Calculated properties

[r²SCAN] LaOsPtP2 (space group P4/nmm): net magnetization = 0.00 μB per atom
[r2SCAN+rVV10] Tl2PoSe4 (space group Pmc2_1): V/N = 29.9 A^3/atom
[GGA-PBE] Ba2AuAlGe2 (space group Pmma): computed VBM–CBM gap = 0.00 eV
[r²SCAN] Ta (space group Pm-3n): net magnetization = 0.00 μB per atom
[r²SCAN] AgBiSBr2 (space group Cmcm): formation enthalpy = -0.57 eV per atom
[r2SCAN+rVV10 with independent particles and HSE06's gap, at long wavelengths] CaAlGeH (space group P3m1), gap: HSE06, wavelength: 589, thickness: 500: index of refraction n(λ → ∞) at the independent-particle level = 3.43, long-wavelength birefringence in the independent-particle approximation = 0.262
[r2SCAN+U] Na2UF8 (space group I4/mmm): V/N = 14.4 A^3/atom
[r2SCAN with spin-orbit coupling] TlGa4AsP4 (space group I-4): r²SCAN spin-splitting energy ΔE at the CBM = 0.000 meV, r²SCAN conduction-band-edge Rashba constant = 0.00 eV Å, r2SCAN VBM valley splitting = 0.000 meV